First-principles data

Task: estimate the DFT (LDA) result for GeSi2O6 (space group C222) (-0.5% biaxial strain in the (001) plane).
Answer: calculated smallest direct gap 4.387 eV

Q: What does r2SCAN+D3(BJ) give for H2SO3 (space group P1)?
A: The atomic volume is 10 A^3/atom.